CBrN in Pmmn (at 2 GPa) was studied in HSE06+D3, where its longest N–neighbour distance in the first coordination sphere equals 1.156 Å and its (V − V0)/V0 equals -17.67 %.